DFT results

## KSnH (space group P21/m, no. 11)
DFT-r2SCAN results
calculated band gap: 0.67 eV

## Nb2WMo6 (space group C2/m), (001) surface, 9.8 Å film
DFT-r2SCAN results
calculated band gap: 0.00 eV